Calculated properties

NaLi3MoO5 (P-1), (010) surface by r2SCAN+U (remark: may be polar) -> specific surface energy 0.90 J m⁻²
NiPd3Si4 (Pm), neutral Va_{Ni} defect by r²SCAN -> vacancy-induced change in total magnetic moment 0.00 Bohr magnetons
(10-17)-oriented CsLa2Y2Te5 surface (R-3m) by r2SCAN+rVV10 -> specific surface energy 0.56 J m⁻²
RbTi4O3N2 (R-3m) by r2SCAN+rVV10 -> fractional area of the dominant set of symmetry-equivalent faces on the Wulff polyhedron 63 %, elongation of the Wulff shape 1, Wadell sphericity of the Wulff polyhedron 0.63, formation energy at a particle size of 5 nm -2.318 eV atom⁻¹